Simulation summary

| Formula | Functional | Remark | 0 K thermochemical limit for the reaction [eV] |
|---|---|---|---|
| electron-attachment-induced dissociation of gaseous SeO into Se⁻ and a neutral oxygen atom | ωB97M-V//ωB97X-D3(BJ) | not checked against measurements | 2.29 |